DFT results

We ran LAK on r2SCAN geometries on an O atom (bonded to 4 In; 2.65 Å from the defect) at interstitial H (charge +1; as a hydroxyl; nearest metals In at 2.5 Å, In at 2.7 Å, In at 2.8 Å, In at 2.8 Å and In at 2.9 Å) in a-InZnO (In:Zn = 5:1) (remark: such values missed their lab check; a learned potential made the glass) and found that its ¹⁷O C_Q is -1.66 MHz.
When incorporated water (one molecule, as H2O or two hydroxyls) in amorphous In-Ga-Zn-O with [In]:[Ga]:[Zn] = 3:1:2 (at a site beside a void where it rests at charge 0 as two hydroxyls, with O bonded to Ga at 2.10 Å, In at 2.31 Å, In at 2.42 Å, and O bonded to Ga at 1.93 Å, In at 2.12 Å, Zn at 2.40 Å, Fermi level at the conduction band minimum, against water vapour) is calculated with DD-PBE0 (remark: a learned potential made the glass; not checked against measurements, and a related check on crystals missed; without dispersion; one site in one model; includes a lasting rearrangement of the glass), the defect formation energy E^f[X^q] for q = 0 is -0.89 eV.
When wurtzite-structure GaN with 8.33% of its cation sites occupied by Sc ((0001) layer biaxially strained by +3%, one quasi-random Ga$_{44}$Sc$_{4}$N$_{48}$ structure, one polar domain) is calculated with DFT-PBEsol (remark: not checked against measurements), the piezoelectric constant e$_{33}$ is 1.48 C/m2, the piezoelectric constant e$_{31}$ is -0.20 C/m2, the piezoelectric constant e$_{15}$ is -0.13 C/m2 and the clamped-film piezoelectric coefficient e$_{31}$,f is -0.68 C/m2.
When the reaction [C4H7O]* + Ru(tmm)(CO)3 → [C4H7O]Ru(tmm)(CO)2* + CO (Ru(tmm)(CO)3 = tricarbonyl(trimethylenemethane)ruthenium) at a full inhibitor layer of butanal (bound by butanal → C4H7O* + ½ H2; 5.9 per nm²) on bare Mo(110) slab (supercell area 1.54 nm², p$_{gas}$ = 10 Pa) is calculated with transition-state theory on optB88-vdW//r2SCAN+rVV10 (remark: not checked against measurements; a structure isn't fully relaxed; from a constrained structure, not a true saddle; the final products' energy is unknown; with estimated vibrations), the log10 of the net rate per site in s⁻¹ at 150 °C, ignoring competing reactions is -53.3, the log10 of the net rate per site in s⁻¹ at 250 °C, ignoring competing reactions is -43.7 and the log10 of the net rate per site in s⁻¹ at 350 °C, ignoring competing reactions is -37.2.
When the Cl + Tc system (two neutral atoms in free space) (lowest electronic state found, relative to the separated-atom limit) is calculated with scalar-relativistic LDA (remark: not checked against measurements), the potential energy of interaction with the atoms 0.25 Å apart is 7883.1 eV, the potential energy of interaction with the atoms 0.3 Å apart is 5197.6 eV, the potential energy of interaction with the atoms 0.35 Å apart is 3619.2 eV, the potential energy of interaction with the atoms 0.4 Å apart is 2534.5 eV, the potential energy of interaction with the atoms 0.45 Å apart is 1805.0 eV and the potential energy of interaction with the atoms 0.5 Å apart is 1324.0 eV.
We ran optB88-vdW//rev-vdW-DF2 on atomic H adsorbed on Ru(10-15) precovered with 1.8 PhEt per nm² (1.69 nm² cell, PhEt: ethylbenzene) (remark: the same calculation in rev-vdW-DF2 missed its lab check on clean surfaces) and found that its formation energy relative to H$_{2}$(g) is -0.61 eV.
We ran DFT-r2SCAN on an O atom (bonded to 2 In and 1 Ga; 3.49 Å from the defect) at interstitial H (charge -1; as H on metal; nearest metals In at 1.9 Å, In at 2.0 Å, In at 2.4 Å, Ga at 2.7 Å and Ga at 3.2 Å) in a-InGaO (In:Ga = 2:1) (remark: not checked against measurements; a learned potential made the glass; usually not the lowest form at this charge; without the cell's charged background, about 0.2 eV higher per unit of positive charge; with the core hole its sign may differ) and found that its initial-state O 1s core-level binding energy shift relative to the O average in the defect-free film is -0.17 eV and its defect-induced initial-state shift in the O 1s binding energy of the same atom is -0.03 eV.
We ran transition-state theory on optB88-vdW//r2SCAN+rVV10 on bis(ethylcyclopentadienyl)ruthenium adsorbed on a full inhibitor layer of 3-hexyne (bound by hexyne → C6H9* + ½ H2; 3.4 per nm²), less one molecule per cell, on bare W(110) slab (supercell area of 1.48 nm²) (remark: not checked against measurements; with estimated vibrations) and found that its activation energy for molecular desorption from the Arrhenius equation at 250 °C is 0.95 eV, its log10 k$_{des}$ (k$_{des}$ in s⁻¹) for desorption of the intact molecule at 150 °C is 6.9, its log10 k$_{des}$ (k$_{des}$ in s⁻¹) for desorption of the intact molecule at 250 °C is 9.1 and its log10 k$_{des}$ (k$_{des}$ in s⁻¹) for desorption of the intact molecule at 350 °C is 10.5.